Computed values

Q: What does r²SCAN+rVV10 give for AsGeInS (R3m)?
A: The bulk modulus is 33 GPa.

Q: What does r²SCAN give for Cd2SnP2Se (I-4m2)?
A: The bulk modulus is 60 GPa.

Task: estimate the r²SCAN result for CoAl5Te3O18 (P42nm).
Answer: volume 9.6 Å³/atom

Q: What does r²SCAN+U give for the (211) surface of Sr5Cu2O8 (I4/mmm)?
A: The surface energy is 1.07 J m-2.